arsenopyrite-type CoSb2 was studied in DFT-r2SCAN (remark: doubtful: it includes the strain energy of another functional's geometry), where its total-energy difference E − E_Pnnm equals -7.71 meV per atom. Within DFT-PBEsol, orthorhombic TlAsI4 [Cmmm] (on the lattice of TlSbI4) is found to have an average nearest-neighbour interatomic distance of 2.975 Å and an average As-site bond length (6 nearest neighbors) of 2.903 Å.